Calculated properties

HSE gives C<sub>O</sub>–C<sub>O</sub> in m-hafnia (global-minimum configuration found for each charge state) (remark: its two charges lie on unlike sites or axes; not checked against measurements) a transition level above valence band (+1/0) of 3.68 eV, a pressure coefficient of the transition level's height above the valence band (+1/0) of 37 meV/GPa and a pressure coefficient of the transition level's depth below the conduction band (+1/0) of -37 meV/GPa.
r²SCAN gives Ca/Hf co-substituted wurtzite GaN with cation-site fractions of 8.33% Ca and 8.33% Hf ((0001) film, -2% biaxial strain, one Ga<sub>40</sub>Ca<sub>4</sub>Hf<sub>4</sub>N<sub>48</sub> SQS, single-domain) (remark: the same calculation in r2SCAN+rVV10 missed its lab check) a piezoelectric constant d33,f of a clamped film (along its normal) of 2.03 pm/V.
rev-vdW-DF2 with HSE06 band edges gives an As<sub>N</sub> center in monoclinic YAl<sub>3</sub>N<sub>4</sub> in Cm (chemically ordered alloy, 2a site, 4 Al neighbors, mean bond length 2.02 Å, elemental reservoirs) (remark: a lower state may be missing; not checked against measurements) a formation energy with Fermi level in mid gap of 1.86 eV and a most stable charge with Fermi level in mid gap of 0.00 e.
DFT-LDA gives cation-substituted wurtzite AlN with 12.5 Mg and 12.5 Zr atoms per 100 cation sites and all dopants in every other cation layer perpendicular to the c axis (no external stress, supercell composition Al<sub>36</sub>Mg<sub>6</sub>Zr<sub>6</sub>N<sub>48</sub>) a static permittivity perpendicular to c (at fixed strain) of 9.55 and a static permittivity along c (at fixed strain) of 11.46.
r2SCAN-D4//PBE0-D3(BJ) gives the gas-phase reaction Mo(OiPr)6 + H2O → Mo(OH)(OiPr)5 + iPrOH (remark: not checked against measurements) a reaction enthalpy at 298 K of 16.0 kJ/mol.
B2GP-PLYP-D3(BJ)//ωB97X-D3(BJ) predicts that the gas-phase dissociative electron attachment e⁻ + InCl3(PMe3) → InCl3⁻ + PMe3 (remark: not checked against measurements) has a thermochemical threshold energy at 0 K of -0.80 eV.
r2SCAN+rVV10 predicts that monoclinic (P21/c) ZrO2 (clamped to the polar phase's (111) plane at +2% biaxial strain, in its own lowest orientation) (remark: not checked against measurements) has a mean static permittivity (at fixed strain) of 21.3, a static permittivity normal to the film (at fixed strain, with its long axis at about 55° to the film's normal, its twofold axis at about 55° to the film's normal and the normal within its obtuse angle) of 22.0, a mean optical permittivity of 5.04, a lowest principal static permittivity (at fixed strain) of 18.1, a middle principal static permittivity (at fixed strain) of 22.4 and a highest principal static permittivity (at fixed strain) of 23.4.
LDA on r2SCAN+rVV10 geometries gives the 6-cation-layer brookite TiO<sub>2</sub>(100) slab in vacuum (indexed with a = 9.2 Å, b = 5.4 Å, c = 5.1 Å, coverage of 1 HCl per 28 Å² on each surface) (remark: not checked against measurements; sensitive to the arrangement of H) a magnitude of the difference between its faces' vacuum levels of 0.01 eV.
LAK on r2SCAN geometries predicts that an O atom (bonded to 2 Ga and 1 Zn; 3.48 Å from the defect) at interstitial H (charge -1; as a hydroxyl; nearest metals Zn at 2.3 Å, In at 2.6 Å, In at 2.7 Å, In at 2.8 Å and Ga at 2.9 Å) in low-density non-crystalline InGaZnO<sub>4</sub> (mass density 4.75 g/cm³) (remark: such values missed their lab check; a learned potential made the glass; metals trap two of the electrons, and in HSE06 such forms are almost never as stable as charge +1; includes a lasting rearrangement of the glass; the sign means little, as η is near 1) has a quadrupole coupling C_Q of ¹⁷O of -4.81 MHz.
PBEsol + transition-state theory with r2SCAN vibrations predicts that the Zr adatom on Al-terminated D023 Al3Zr(110) (ideal bulk truncation, energetically most favorable termination) (remark: the same calculation in r2SCAN missed its lab check on pure metals' adatoms; its lowest form is Zr on Al's site plus Al adatom; a lower path may exist) has a log10 of the defect's own diffusion coefficient in cm²/s at 300 °C (across [-110]) of -13.7, a log10 of the surface mass-transport diffusivity δD in cm³/s at 100 °C (across [-110], stoichiometric crystal) of -49.0, a log10 of the surface mass-transport diffusivity δD in cm³/s at 300 °C (across [-110], stoichiometric crystal) of -35.0 and a log10 of the surface mass-transport diffusivity δD in cm³/s at 400 °C (across [-110], stoichiometric crystal) of -31.1.
optB88-vdW//rev-vdW-DF2 predicts that the reaction Ru(EtCp)2* + H* → Ru(EtCp)* + EtCpH* on Ru(10-15) (EtCpH: 1-ethylcyclopentadiene) (remark: this method puts whole depositions too far uphill) has a reaction energy (each species adsorbed separately) of -2.13 eV.
transition-state theory on optB88-vdW//r2SCAN+rVV10 predicts that the reaction C4H10O3P* + H2O → BuPO3H2 + OH* at a full inhibitor layer of butylphosphonic acid (bound by BuPO3H2 + OH* → PC4H10O3* + H2O; 0.7 per nm²) on methylated amorphous SiO2 (a model of SiOCH), with 2.8 Si-CH3 and 1.4 OH per nm² (1.45 nm² cell, gas at 10 Pa) (remark: r2SCAN+rVV10 missed its lab check on layers' densities and losses; one patch of a glass that a learned potential made; the products lie above the transition state; the saddle covers only an earlier part of the step; the slab may have a lower form) has a Arrhenius activation energy of the reaction from the adsorbed state (250 °C) of 0.65 eV, a log10 of the rate constant of the reaction from the adsorbed state in s⁻¹ (250 °C) of 5.6 and a log10 of the reaction probability per collision (250 °C) of -6.3.
LAK on r2SCAN geometries predicts that an O atom (bonded to 1 In, 1 Ga and 1 Zn; 2.81 Å from the defect) at an O vacancy (charge 0; the missing O was bonded to 1 In, 1 Ga and 2 Zn; nearest metals Zn at 1.8 Å, Ga at 2.1 Å, In at 2.5 Å, Zn at 2.6 Å and Zn at 2.9 Å) in non-crystalline In–Ga–Zn oxide with [In]:[Ga]:[Zn] = 1:1:2 (remark: such values missed their lab check; a learned potential made the glass) has a quadrupole coupling C_Q of ¹⁷O of 3.85 MHz.
r2SCAN+rVV10 gives atomic Cl adsorbed on bare GaAs(110) (coverage 0.74 per nm²) (remark: this method missed its lab check) an adsorption energy (negative if bound) of -2.72 eV and an adsorption energy (against half a free Cl2 molecule) of -1.41 eV.
PBEsol + Boltzmann transport predicts that Ni3Sn-type MoRh<sub>3</sub> (remark: the same calculation in r2SCAN missed its lab check) has a phonon-limited resistivity at 295 K (along a) of 17.4 μΩ cm, a phonon-limited resistivity at 295 K (along c) of 17.1 μΩ cm and a phonon-limited resistivity at 295 K (averaged over directions) of 17.3 μΩ cm.
HISS + transition-state theory with a kT/h prefactor gives missing O atom near the interface of amorphous Al<sub>2</sub>O<sub>3</sub> with amorphous In<sub>3</sub>GaZn<sub>2</sub>O<sub>8</sub> (0.6 Å into the amorphous In3GaZn2O8 from interface 2, total charge +1, reaction: H in the O vacancy → the vacancy + H on a nearby anion) (remark: one path at one site in one model; the products have a lower arrangement; not checked against measurements) a log10 of the zero-point-corrected reverse rate per second (at 125 °C) of 4.2 and a log10 of the zero-point-corrected reverse rate per second (at 400 °C) of 8.0.
r2SCAN+rVV10 gives AlCl3 adsorbate on β-phase Si3N4(0001) with 6.0 Cl and 6.0 NH per nm² (non-dissociative adsorption, θ = 0.67 nm⁻²) a net Bader charge on the adsorbate of 0.00 e and a vacuum level shift on adsorption of 0.65 eV.
r2SCAN+rVV10 gives zinc blende GaN (stress-free) a mean Bader charge of Ga of 1.66 e and a mean Bader charge of N of -1.66 e.
r²SCAN predicts that a C<sub>N</sub> center in wurtzite aluminum nitride in P6<sub>3</sub>mc (μ<sub>tot</sub>(q = +1) = 2 μB, μ<sub>tot</sub>(q = 0) = 1 μB) (remark: from an extrapolated curve; such values missed their lab check) has a relaxation energy (charge +1, from the geometry of charge 0) of 0.57 eV and a Huang Rhys factor (charge +1, from the geometry of charge 0) of 9.6.
LAK on r2SCAN geometries gives an In atom (neighbours O at 2.09, 2.18, 2.20, 2.20 and 2.22 Å; nearest metal Zn at 3.05 Å; 4.85 Å from the defect) at an O vacancy (charge +1; the missing O was bonded to 2 In and 2 Zn; nearest metals Zn at 1.8 Å, Zn at 1.9 Å, In at 2.2 Å, In at 2.6 Å and Ga at 3.3 Å) in non-crystalline In–Ga–Zn oxide with [In]:[Ga]:[Zn] = 2:1:2 (remark: a learned potential made the glass; it may ionize in a larger cell; this form is never the stable one in HSE06) a net s spin on the atom (in its PAW sphere) of 0.002 electrons, a net p spin on the atom (in its PAW sphere) of 0.000 electrons and a net d spin on the atom (in its PAW sphere) of 0.000 electrons.
ωB97M(2) with measured sublimation enthalpies and rev-vdW-DF2's formation energy of the solid predicts that the reaction TiBr4(g) + 7/2 [AlI3]2(g) + 13/2 H2(g) → Al3Ti(s) + 4 AlBrI2(g) + 13 HI(g) (remark: the same calculation in ωB97M-V missed its lab check) has a reaction enthalpy at 298 K of 14.77 eV.
PBEsol ΔSCF on r2SCAN+rVV10 geometries predicts that a C atom (in C6H18N3Si; bonded to 3 H and N; one of 6 alike) of reacted SiH(NMe2)3 (split into C6H18N3Si (on Ru) and H (on Ru)) on bare RuAl(110) surface (θ = 1.00 nm⁻²) (remark: not checked against measurements; other products may be lower; the hole is probably overscreened in this small cell; a charge-transfer final state, so the main line may lie higher) has a core-level C 1s binding-energy shift (relative to C bonded to 3 H and N in gaseous SiH(NMe2)3, after adding the adsorbate-free surface's work function) of -0.45 eV.
RPBE at r2SCAN's lattice gives a P<sub>Si</sub> center in sinoite (disilicon dinitride oxide) (charge +1, C1 symmetry, atom: the defect's P, with 1 O and 3 N as neighbours) a single-atom (Einstein) wavenumber (stiffest axis, with all other atoms held) of 664 cm-1.
r²SCAN gives an O atom (neighbours Ga at 1.81 Å (which has 3 O), Ga at 2.08 Å (5 O), In at 2.28 Å (6 O), In at 2.62 Å (6 O); 2.88 Å from the defect) at an O vacancy (charge +1; the missing O was bonded to 2 In and 1 Ga; nearest metals Ga at 1.8 Å, In at 2.2 Å, In at 2.6 Å, In at 3.2 Å and In at 3.4 Å) in amorphous In-Ga mixed oxide with a molar In-to-Ga ratio of 2:1 (remark: not checked against measurements; a learned potential made the glass; it may ionize in a larger cell; this form is never the stable one in HSE06) an isotropic ¹⁷O hyperfine coupling of -38.7 MHz, a principal ¹⁷O hyperfine value (smallest in size) of -28.1 MHz, a principal ¹⁷O hyperfine value (middle in size) of -28.5 MHz and a principal ¹⁷O hyperfine value (largest in size) of -59.5 MHz.
TASK predicts that an O vacancy in the near-interface region of crystalline monoclinic HfO<sub>2</sub>(001) on amorphous SiO<sub>2</sub> (3.5 Å from interface 2 on the m-HfO<sub>2</sub> side, 3-fold Hf-coordinated site) (remark: one site in one model; a nearby site is lower; a lower state of another sort isn't counted; the same calculation in HSE06 missed its lab check) has an effective correlation energy U (charge 0) of 1.27 eV.
PBE0-D4//rev-vdW-DF2 gives solid C12H27B (SMILES CC(C)(C)B(C(C)(C)C)C(C)(C)C) (molecular crystal, space group P63) (remark: the same calculation in rev-vdW-DF2 missed its lab check on differences between like compounds; melting and decomposition are ignored) a log10 of the vapor pressure in Pa (0 °C) of 3.6, a log10 of the vapor pressure in Pa (25 °C) of 4.5, a log10 of the vapor pressure in Pa (50 °C) of 5.3, a log10 of the vapor pressure in Pa (100 °C) of 6.5 and a sublimation temperature at a vapor pressure of 1 Torr of 242 K.
DD-PBE0 gives molecular O<sub>2</sub> at an interstitial site in a-Ga-Zn-O (Ga:Zn atomic ratio 1:1) (located by a void, where at net charge 0 it sits as triplet molecular O<sub>2</sub>, one end forming a 2.46 Å Zn–O bond and the other O free of metal bonds) (remark: a learned potential made the glass; not checked against measurements, and a related check on crystals missed; one site in one model) a transition level below conduction band (0/-2) of 1.32 eV, a transition level below conduction band (0/-1) of 1.20 eV and a transition level below conduction band (-1/-2) of 1.44 eV.
r2SCAN+rVV10//rev-vdW-DF2 gives CNC(CH3)NCHO(ads) → CHNC(CH3)NC(ads) + O(ads) on the Ir(111) surface (remark: the same calculation in rev-vdW-DF2 missed its lab check) an activation barrier from the adsorbed reactant of 1.13 eV.
r²SCAN gives a Zn atom (bonded to 4 O; to 5 O without the defect; 2.90 Å from the defect) at interstitial H (charge -1; as a hydroxyl; nearest metals Ga at 2.4 Å, Ga at 2.4 Å, Ga at 2.5 Å, Ga at 2.5 Å and Ga at 2.6 Å) in amorphous Ga-Zn mixed oxide with a molar Ga-to-Zn ratio of 2:1 (remark: not checked against measurements; a learned potential made the glass; metals trap two of the electrons, and in HSE06 such forms are almost never as stable as charge +1; without the cell's charged background, about 0.2 eV higher per unit of positive charge; with the core hole its sign may differ) an initial-state Zn 1s binding-energy shift (relative to its element's mean in the defect-free film) of 0.33 eV and an initial-state Zn 1s binding-energy shift (relative to the same atom without the defect) of 0.49 eV.
r²SCAN gives an O atom (neighbours Ga at 1.89 Å (which has 4 O), Zn at 1.97 Å (3 O), Zn at 2.09 Å (5 O), In at 2.16 Å (5 O); 2.58 Å from the defect) at an O vacancy (charge +2; the missing O was bonded to 2 In and 2 Zn; nearest metals In at 2.2 Å, In at 2.3 Å, Zn at 2.4 Å, Zn at 2.8 Å and Zn at 3.0 Å) in non-crystalline In–Ga–Zn oxide with [In]:[Ga]:[Zn] = 3:1:1 (remark: not checked against measurements; a learned potential made the glass; without the cell's charged background, about 0.2 eV higher per unit of positive charge; with the core hole its sign may differ) an initial-state O 1s binding-energy shift (relative to its element's mean in the defect-free film) of 0.93 eV and an initial-state O 1s binding-energy shift (relative to the same atom without the defect) of 0.58 eV.
HSE06 on r2SCAN geometries gives an O atom (bonded to 3 Ga; 3.67 Å from the defect) at an O vacancy holding one H (charge +1; as H on metal; the missing O was bonded to 3 Ga; nearest metals Ga at 1.9 Å, Ga at 2.2 Å, Ga at 2.3 Å, Ga at 3.3 Å and Ga at 3.7 Å) in Ga<sub>2</sub>O<sub>3</sub> (amorphous) (remark: such values missed their lab check; a learned potential made the glass) a quadrupole coupling C_Q of ¹⁷O of 5.77 MHz.
harmonic transition-state theory on r2SCAN+rVV10//rev-vdW-DF2 predicts that SiH<sub>2</sub>Cl(a) → SiH<sub>2</sub>(a) + Cl(a) on the Si-terminated (110) face of Mo<sub>5</sub>Si<sub>3</sub> (remark: the same calculation in rev-vdW-DF2 missed its lab check on barriers) has a log10 of the forward rate constant in s⁻¹ (200 °C) of 2.3, a log10 of the forward rate constant in s⁻¹ (300 °C) of 4.2, a log10 of the forward rate constant in s⁻¹ (400 °C) of 5.5 and a log10 of the backward rate constant in s⁻¹ (300 °C, per site at unit coverages) of 3.1.